Computed values

clean (001) surface of monoclinic ZrO2, ordered monolayer of the thiol C10H5F17S (R-SH → RS* + H*, R = 1H,1H,2H,2H-perfluorodecyl, H* on a surface anion) by rev-vdW-DF2 (remark: not checked against measurements; the surface may rebuild to a lower form; a small difference, which magnifies errors; at one density or more, includes a rearrangement of the surface) => ΔE per added molecule (1.86 → 2.48 molecules/nm², ΔE < 0 favorable) -2.1 eV, ΔE per added molecule (2.48 → 3.73 molecules/nm², ΔE < 0 favorable) -1.8 eV
pristine anatase TiO2(101), ordered monolayer of the carboxylic acid C13H23F3O2 (R-COOH → RCOO* + H*, R = 12,12,12-trifluorododecyl, H* on a surface anion) by rev-vdW-DF2 (remark: not checked against measurements; a small difference, which magnifies errors; at one density or more, protons moved, so the layer isn't quite the equation's product) => ΔE per added molecule (3.45 → 3.88 molecules/nm², ΔE < 0 favorable) -2.0 eV
clean (100) facet of TiC, ordered monolayer of the carboxylic acid C7H6O2 (R-COOH → RCOO* + ½ H2, R = phenyl) by optB88-vdW on rev-vdW-DF2 geometries (remark: not checked against measurements; a small difference, which magnifies errors) => ΔE per added molecule (3.06 → 3.57 molecules/nm², ΔE < 0 favorable) -1.9 eV, ΔE per added molecule (3.57 → 4.29 molecules/nm², ΔE < 0 favorable) -2.1 eV
clean (10-10) facet of AlN, ordered monolayer of the alcohol C12H26O (R-OH → RO* + H*, R = dodecyl, H* on a surface anion) by rev-vdW-DF2 (remark: not checked against measurements; a small difference, which magnifies errors) => ΔE per added molecule (2.59 → 3.24 molecules/nm², ΔE < 0 favorable) -4.2 eV, ΔE per added molecule (3.24 → 4.32 molecules/nm², ΔE < 0 favorable) -4.0 eV
bare α-Al2O3(1-102), ordered monolayer of the phosphonic acid C4H11O3P (R-PO(OH)2 → RPO3H* + H*, R = butyl, H* on a surface anion) by r2SCAN+rVV10 on rev-vdW-DF2 geometries (remark: not checked against measurements; a small difference, which magnifies errors; at one density or more, protons moved, so the layer isn't quite the equation's product) => ΔE per added molecule (2.74 → 4.11 molecules/nm², ΔE < 0 favorable) -4.5 eV
uncovered (0001) surface of the hexagonal phase of La2O3, ordered monolayer of the phosphonic acid C18H39O3P (R-PO(OH)2 → RPO3H* + H*, R = octadecyl, H* on a surface anion) by rev-vdW-DF2 (remark: not checked against measurements; a small difference, which magnifies errors; at one density or more, protons moved, so the layer isn't quite the equation's product; at one density or more, includes a rearrangement of the surface) => ΔE per added molecule (2.99 → 3.74 molecules/nm², ΔE < 0 favorable) -4.5 eV, ΔE per added molecule (3.74 → 4.99 molecules/nm², ΔE < 0 favorable) 0.3 eV
adsorbate-free Cu(110) surface, ordered monolayer of the phosphonic acid C18H39O3P (R-PO(OH)2 → RPO3H* + ½ H2, R = octadecyl) by rev-vdW-DF2 (remark: not checked against measurements; a thicker slab binds a little more weakly; a small difference, which magnifies errors) => ΔE per added molecule (3.19 → 3.72 molecules/nm², ΔE < 0 favorable) -4.2 eV, ΔE per added molecule (3.72 → 4.46 molecules/nm², ΔE < 0 favorable) -4.1 eV
adsorbate-free Rh(111) surface, ordered monolayer of the thiol C10H5F17S (R-SH → RS* + ½ H2, R = 1H,1H,2H,2H-perfluorodecyl) by optB88-vdW on rev-vdW-DF2 geometries (remark: not checked against measurements; a small difference, which magnifies errors) => ΔE per added molecule (2.30 → 2.68 molecules/nm², ΔE < 0 favorable) -3.6 eV, ΔE per added molecule (2.68 → 3.22 molecules/nm², ΔE < 0 favorable) -3.1 eV
bare SnO2(110) in the rutile structure, ordered monolayer of the carboxylic acid C13H26O2 (R-COOH → RCOO* + H*, R = dodecyl, H* on a surface anion) by rev-vdW-DF2 (remark: not checked against measurements; sensitive to the slab's thickness; a small difference, which magnifies errors) => ΔE per added molecule (2.33 → 3.11 molecules/nm², ΔE < 0 favorable) -2.8 eV
clean (110) facet of RuAl, ordered monolayer of the phosphonic acid C8H19O3P (R-PO(OH)2 → RPO3* + H2, R = octyl) by optB88-vdW on rev-vdW-DF2 geometries (remark: not checked against measurements; r2SCAN+rVV10's magnetism here may be an artefact; a small difference, which magnifies errors; at one density or more, the molecules pull a cation off the surface, and may etch it) => ΔE per added molecule (3.19 → 3.99 molecules/nm², ΔE < 0 favorable) 0.6 eV
clean (110) facet of RuO2, ordered monolayer of the alcohol C8H18O (R-OH → RO* + H*, R = octyl, H* on a surface anion) by BEEF-vdW on rev-vdW-DF2 geometries (remark: not checked against measurements; r2SCAN+rVV10's magnetism here may be an artefact; a small difference, which magnifies errors; at one density or more, without spin, though the layer may be magnetic) => ΔE per added molecule (2.55 → 3.40 molecules/nm², ΔE < 0 favorable) -1.5 eV
adsorbate-free Ag(111) surface, ordered monolayer of the sulfonic acid C4H10O3S (R-SO3H → RSO3* + ½ H2, R = butyl) by BEEF-vdW on rev-vdW-DF2 geometries (remark: not checked against measurements; a small difference, which magnifies errors) => ΔE per added molecule (3.47 → 3.97 molecules/nm², ΔE < 0 favorable) -2.2 eV, ΔE per added molecule (3.97 → 4.63 molecules/nm², ΔE < 0 favorable) -0.2 eV
clean (111) facet of Cu2O, ordered monolayer of the carboxylic acid C12H25NO2 (R-COOH → RCOO* + H*, R = 11-aminoundecyl, H* on a surface anion) by BEEF-vdW on rev-vdW-DF2 geometries (remark: not checked against measurements; a non-stoichiometric surface may be more stable; a small difference, which magnifies errors; at one density or more, not every molecule is bonded to the surface; at one density or more, protons moved, so the layer isn't quite the equation's product; at one density or more, includes a rearrangement of the surface) => ΔE per added molecule (3.23 → 4.84 molecules/nm², ΔE < 0 favorable) -1.2 eV
uncovered (10-10) surface of hexagonal wurtzite-type ZnO, ordered monolayer of the phosphonic acid C11H23O3P (R-PO(OH)2 → RPO3H* + H*, R = undec-10-enyl, H* on a surface anion) by r2SCAN+rVV10 on rev-vdW-DF2 geometries (remark: not checked against measurements; a small difference, which magnifies errors; at one density or more, protons moved, so the layer isn't quite the equation's product) => ΔE per added molecule (2.39 → 2.98 molecules/nm², ΔE < 0 favorable) -4.2 eV
bare GeO2(110) in the rutile structure, ordered monolayer of the carboxylic acid C9H18O2 (R-COOH → RCOO* + H*, R = octyl, H* on a surface anion) by r2SCAN+rVV10 on rev-vdW-DF2 geometries (remark: not checked against measurements; sensitive to the slab's thickness; a small difference, which magnifies errors; at one density or more, protons moved, so the layer isn't quite the equation's product) => ΔE per added molecule (3.74 → 4.20 molecules/nm², ΔE < 0 favorable) -1.1 eV
adsorbate-free Ru(0001) surface, ordered monolayer of the phosphonic acid C18H39O3P (R-PO(OH)2 → RPO3* + H2, R = octadecyl) by rev-vdW-DF2 (remark: not checked against measurements; a small difference, which magnifies errors) => ΔE per added molecule (3.17 → 3.97 molecules/nm², ΔE < 0 favorable) -4.0 eV, ΔE per added molecule (3.97 → 4.54 molecules/nm², ΔE < 0 favorable) -3.6 eV
adsorbate-free Ni(111) surface, ordered monolayer of the thiol C8H18S (R-SH → RS* + ½ H2, R = octyl) by r2SCAN+rVV10 on rev-vdW-DF2 geometries (remark: not checked against measurements; a small difference, which magnifies errors) => ΔE per added molecule (3.85 → 4.81 molecules/nm², ΔE < 0 favorable) -2.1 eV, ΔE per added molecule (4.81 → 5.50 molecules/nm², ΔE < 0 favorable) -2.8 eV
adsorbate-free Ti(0001) surface, ordered monolayer of the phosphonic acid C18H39O3P (R-PO(OH)2 → RPO3H* + ½ H2, R = octadecyl) by rev-vdW-DF2 (remark: not checked against measurements; r2SCAN+rVV10's magnetism here may be an artefact; a small difference, which magnifies errors; at one density or more, a packing that reacted further is lower, so the layer may not last; at one density or more, without spin, though the layer may be magnetic; at one density or more, a packing with broken molecules is lower, so the layer may not last) => ΔE per added molecule (3.37 → 3.85 molecules/nm², ΔE < 0 favorable) -3.3 eV
clean (110) facet of NiAl, ordered monolayer of the phosphonic acid C18H39O3P (R-PO(OH)2 → RPO3* + H2, R = octadecyl) by BEEF-vdW on rev-vdW-DF2 geometries (remark: not checked against measurements; a small difference, which magnifies errors; at one density or more, the molecules pull a cation off the surface, and may etch it) => ΔE per added molecule (3.46 → 4.33 molecules/nm², ΔE < 0 favorable) -0.4 eV
clean (10-10) facet of GaN, ordered monolayer of the alcohol C8H18O (R-OH → RO* + H*, R = octyl, H* on a surface anion) by optB88-vdW on rev-vdW-DF2 geometries (remark: not checked against measurements; a small difference, which magnifies errors) => ΔE per added molecule (2.43 → 3.04 molecules/nm², ΔE < 0 favorable) -3.7 eV, ΔE per added molecule (3.04 → 4.06 molecules/nm², ΔE < 0 favorable) -3.4 eV
adsorbate-free Ta(110) surface, ordered monolayer of the phosphonic acid C11H23O3P (R-PO(OH)2 → RPO3H* + ½ H2, R = undec-10-enyl) by BEEF-vdW on rev-vdW-DF2 geometries (remark: not checked against measurements; a small difference, which magnifies errors) => ΔE per added molecule (3.72 → 4.35 molecules/nm², ΔE < 0 favorable) -3.6 eV, ΔE per added molecule (4.35 → 5.21 molecules/nm², ΔE < 0 favorable) -1.1 eV
bare tetragonal SrTiO3(001), SrO-ended, ordered monolayer of the carboxylic acid C5H10O2 (R-COOH → RCOO* + H*, R = butyl, H* on a surface anion) by optB88-vdW on rev-vdW-DF2 geometries (remark: not checked against measurements; a small difference, which magnifies errors) => ΔE per added molecule (3.30 → 4.95 molecules/nm², ΔE < 0 favorable) -1.9 eV
H-passivated Si(111) surface with one H per top-layer Si, ordered monolayer of the alkene C8H3F5 (Si-H* + R-CH=CH2 → Si-CH2CH2R*, R = pentafluorophenyl) by rev-vdW-DF2 (remark: not checked against measurements; a small difference, which magnifies errors) => ΔE per added molecule (2.61 → 3.13 molecules/nm², ΔE < 0 favorable) -2.1 eV, ΔE per added molecule (3.13 → 3.91 molecules/nm², ΔE < 0 favorable) -2.3 eV
adsorbate-free Pd(111) surface, ordered monolayer of the carboxylic acid C9H18O2 (R-COOH → RCOO* + ½ H2, R = octyl) by r2SCAN+rVV10 on rev-vdW-DF2 geometries (remark: not checked against measurements; r2SCAN+rVV10's magnetism here may be an artefact; a small difference, which magnifies errors) => ΔE per added molecule (3.81 → 4.36 molecules/nm², ΔE < 0 favorable) -0.9 eV, ΔE per added molecule (4.36 → 5.09 molecules/nm², ΔE < 0 favorable) -0.6 eV
4H-SiC(0001), with one OH on each top Si atom, ordered monolayer of the aminosilane C10H12F5NSi (O-H* + R-SiMe2(NMe2) → O-SiMe2R* + HNMe2, R = pentafluorophenyl) by BEEF-vdW on rev-vdW-DF2 geometries (remark: not checked against measurements; on the hexagonally stacked one of this polytype's two terraces; a small difference, which magnifies errors) => ΔE per added molecule (2.04 → 2.44 molecules/nm², ΔE < 0 favorable) 3.4 eV, ΔE per added molecule (2.44 → 3.05 molecules/nm², ΔE < 0 favorable) 1.9 eV
adsorbate-free Au(111) surface, ordered monolayer of the amine C6H7N (R-NH2 → RNH2*, R = phenyl) by rev-vdW-DF2 (remark: not checked against measurements; without the herringbone reconstruction; a small difference, which magnifies errors; at one density or more, no molecule is bonded to the surface; at one density or more, not every molecule is bonded to the surface) => ΔE per added molecule (3.92 → 4.58 molecules/nm², ΔE < 0 favorable) -0.1 eV
adsorbate-free Mo(110) surface, ordered monolayer of the thiol C7H8S (R-SH → RS* + ½ H2, R = benzyl) by rev-vdW-DF2 (remark: not checked against measurements; a small difference, which magnifies errors) => ΔE per added molecule (3.58 → 4.09 molecules/nm², ΔE < 0 favorable) -2.5 eV, ΔE per added molecule (4.09 → 4.77 molecules/nm², ΔE < 0 favorable) -2.0 eV
adsorbate-free Co(0001) surface, ordered monolayer of the phosphonic acid C18H39O3P (R-PO(OH)2 → RPO3* + H2, R = octadecyl) by r2SCAN+rVV10 on rev-vdW-DF2 geometries (remark: not checked against measurements; a small difference, which magnifies errors) => ΔE per added molecule (3.17 → 3.81 molecules/nm², ΔE < 0 favorable) 0.6 eV, ΔE per added molecule (3.81 → 4.76 molecules/nm², ΔE < 0 favorable) -7.5 eV
adsorbate-free Ir(111) surface, ordered monolayer of the carboxylic acid C9H18O2 (R-COOH → RCOO* + ½ H2, R = octyl) by BEEF-vdW on rev-vdW-DF2 geometries (remark: not checked against measurements; a thicker slab probably binds a little more strongly; a small difference, which magnifies errors) => ΔE per added molecule (3.93 → 4.49 molecules/nm², ΔE < 0 favorable) -0.8 eV, ΔE per added molecule (4.49 → 5.24 molecules/nm², ΔE < 0 favorable) -0.1 eV
adsorbate-free Pt(111) surface, ordered monolayer of the phosphonic acid C18H39O3P (R-PO(OH)2 → RPO3* + H2, R = octadecyl) by r2SCAN+rVV10 on rev-vdW-DF2 geometries (remark: not checked against measurements; a small difference, which magnifies errors) => ΔE per added molecule (3.75 → 4.28 molecules/nm², ΔE < 0 favorable) -2.3 eV, ΔE per added molecule (4.28 → 5.00 molecules/nm², ΔE < 0 favorable) -0.7 eV
adsorbate-free Re(0001) surface, ordered monolayer of the amine C10H6F17N (R-NH2 → RNH2*, R = 1H,1H,2H,2H-perfluorodecyl) by rev-vdW-DF2 (remark: not checked against measurements; a small difference, which magnifies errors) => ΔE per added molecule (2.54 → 3.05 molecules/nm², ΔE < 0 favorable) -0.8 eV, ΔE per added molecule (3.05 → 3.81 molecules/nm², ΔE < 0 favorable) -1.7 eV
clean (100) facet of MgO, ordered monolayer of the carboxylic acid C11H5F17O2 (R-COOH → RCOO* + H*, R = 1H,1H,2H,2H-perfluorodecyl, H* on a surface anion) by r2SCAN+rVV10 on rev-vdW-DF2 geometries (remark: not checked against measurements; a small difference, which magnifies errors) => ΔE per added molecule (2.84 → 3.25 molecules/nm², ΔE < 0 favorable) -3.0 eV, ΔE per added molecule (3.25 → 3.79 molecules/nm², ΔE < 0 favorable) -3.0 eV